Simulation summary

According to r2SCAN, Ni2Ga2Sn [P-3m1] (-1.5% biaxial strain in the (0001) plane) (remark: doubtful) has a strain energy E$_{s}$ of 4.738 meV atom⁻¹.
At the r2SCAN+D3(BJ) level, Te$_{2}$Se [R3m, rhombohedral] (-1.2% biaxial strain in the (0001) plane) shows a strain energy E$_{s}$ of 2.314 meV atom⁻¹ and an average in-plane stress (σ$_{xx}$ + σ$_{yy}$)/2 (tensile > 0) of -0.995 GPa.
At the PBEsol level, RbScTe2 [R-3m] (-0.5% uniaxial strain along [1-100]) shows a strain energy E$_{s}$ of 0.113 meV atom⁻¹ and a uniaxial tensile stress (negative in compression) of -0.220 GPa.
According to HISS+SOC, TaNbAs$_{4}$ [Cm, monoclinic] (-1.5% uniaxial strain along [001]) has a strain energy E$_{s}$ of 3.606 meV atom⁻¹ and a uniaxial tensile stress (negative in compression) of -4.386 GPa.
According to r2SCAN, InGa$_{3}$As$_{4}$ [Pmm2, orthorhombic] (+1% biaxial strain in the (010) plane) has a strain energy E$_{s}$ of 2.166 meV atom⁻¹ and an average in-plane stress (σ$_{xx}$ + σ$_{yy}$)/2 (tensile > 0) of 1.421 GPa.
At the PET-OMAD-S (machine-learned potential) level, WC-type MoP (+1.2% shear strain between [11-20] and [0001]) shows a strain energy E$_{s}$ of 0.987 meV atom⁻¹ and a shear stress τ of 1.905 GPa.
At the PET-MAD-S 1.6 (machine-learned potential) level, Li3N [Pm-3m] (-1% uniaxial strain along [001]) shows a strain energy E$_{s}$ of 0.522 meV atom⁻¹ and a uniaxial tensile stress (negative in compression) of -1.180 GPa.
According to TM, AlN [F-43m, cubic] (+2% biaxial strain in the (001) plane) has a strain energy E$_{s}$ of 6.618 meV atom⁻¹ and an average in-plane stress (σ$_{xx}$ + σ$_{yy}$)/2 (tensile > 0) of 5.018 GPa.
At the MACE-MPA-0 (machine-learned potential) level, NaLiCdO$_{2}$ [P3m1, trigonal] (-3% biaxial strain in the (11-20) plane) shows a strain energy E$_{s}$ of 9.024 meV atom⁻¹ and an average in-plane stress (σ$_{xx}$ + σ$_{yy}$)/2 (tensile > 0) of -3.879 GPa.
According to SevenNet-l3i5 (machine-learned potential), MgCu2SiS4 [Pmn21] (-3.6% biaxial strain in the (010) plane, other dimensions held) has a strain energy E$_{s}$ of 28.36 meV atom⁻¹ and an average in-plane stress (σ$_{xx}$ + σ$_{yy}$)/2 (tensile > 0) of -7.182 GPa.
At the optB88-vdW level, TiSnPtS$_{6}$ [P3m1, trigonal] (+3.6% shear strain between [1-100] and [11-20]) (remark: doubtful: the cells may differ in a second way, such as a distortion that only some of them made, so their differences needn't come from the stated change) shows a strain energy E$_{s}$ of 4.396 meV atom⁻¹.
According to PET-OMat-S+D3(BJ) (machine-learned potential), CaO2 [Pna21] (-3% biaxial strain in the (001) plane, other dimensions held) has a strain energy E$_{s}$ of 16.60 meV atom⁻¹ and an average in-plane stress (σ$_{xx}$ + σ$_{yy}$)/2 (tensile > 0) of -7.515 GPa.
At the r2SCAN level, IrSbP [P2$_{1}$/c, monoclinic] (-3% biaxial strain in the (001) plane) shows a strain energy E$_{s}$ of 42.80 meV atom⁻¹ and an average in-plane stress (σ$_{xx}$ + σ$_{yy}$)/2 (tensile > 0) of -12.81 GPa.
According to PBEsol, Cd$_{2}$Hg$_{3}$STe$_{4}$ [Cm, monoclinic] (-2.4% uniaxial strain along [010], other dimensions held) has a strain energy E$_{s}$ of 4.034 meV atom⁻¹ and a uniaxial tensile stress (negative in compression) of -1.688 GPa.
At the PET-MAD-S 1.6 (machine-learned potential) level, SrAg$_{6}$F$_{8}$ [R-3, rhombohedral] (-3% uniaxial strain along [1-100]) shows a strain energy E$_{s}$ of 0.763 meV atom⁻¹ and a uniaxial tensile stress (negative in compression) of -0.460 GPa.
According to PBEsol, MgZn3Se3Te [Amm2] (+3% biaxial strain in the (001) plane, other dimensions held) has a strain energy E$_{s}$ of 15.71 meV atom⁻¹ and an average in-plane stress (σ$_{xx}$ + σ$_{yy}$)/2 (tensile > 0) of 3.189 GPa.